Simulation summary

Fe2Co2Pd4As3P (Fmm2) / HSE06 / theoretical bandgap energy 0.00 eV
TaPtS2Te2 (P2/m) / rev-vdW-DF2 / theoretical bandgap energy 0.00 eV
dinickel phosphide (I4/mcm), on the lattice of Ni2B / r²SCAN / theoretical bandgap energy 0.00 eV; vs measured: unstrained Ni2P (P-62m): band gap = 0 eV (metallic, no gap)
cubic barium metatitanate (Pm-3m), at 16 GPa / GW (G0W0 from PBEsol) / theoretical bandgap energy 3.36 eV; vs measured: BaTiO3 (Pm-3m) at ambient pressure: band gap = 3.41 eV (thermal gap from high-temperature equilibrium conductivity (above 600 C), conductivity minimum vs PO2)